Simulation summary

According to r2SCAN+rVV10, C11H6AgNO4 in P-1 has a hole mass 12° off [1−1−1] of 7.7 mₑ and a hole mass 9° off [11−1] of 14 mₑ.